At the r²SCAN on HSE06 geometries level, nickel at the tin position in cassiterite (SnO2) (charge -1, spin 3/2, about D2h symmetry, nucleus: Ni with 6 O at 2.00 to 2.03 Å, part of the defect and with the most spin) (remark: transition-metal guests' couplings missed their lab check; the ground state is unsure; the orbital term is left out, and may be large) shows a ⁶¹Ni anisotropic hyperfine coupling (A_∥ − A_iso)/2 of 13.0 MHz.

At the PBEsol on HSE06 geometries level, nickel at the lanthanum position in hexagonal La2O3 (charge 0, spin 3/2, about C3v symmetry, nucleus: Ni with 4 O at 1.86 to 1.94 Å, part of the defect and with the most spin) (remark: transition-metal guests' couplings missed their lab check; the orbital term is left out, and may be large) shows a ⁶¹Ni anisotropic hyperfine coupling (A_∥ − A_iso)/2 of 18.7 MHz.